1. CaPdAu<sub>4</sub> (space group F-43m): PET-OMAD-S (machine-learned potential) average volume per atom 18.7 Å³/atom
2. Cs2K2ZnP2 (space group R-3m): HSE06 calculated smallest valence-to-conduction band gap at the same k-point 1.796 eV
3. NbTa<sub>2</sub>Mo (space group Fm-3m): PBEsol E<sub>f</sub> -0.08 eV atom⁻¹
4. SiC (space group Imm2), +1.5% biaxial strain in the (010) plane: HLE17 calculated E<sub>g</sub> 1.34 eV; vs measured: unstrained SiC (4H, P63mc): band gap = 3.3 eV (approximate)